Calculated properties

1. MgPbSnS3 (magnesium lead tin sulfide) (space group P3m1), (11-20) facet, 9.9 Å film: HSE06 E_vac − E_CBM 3.4 eV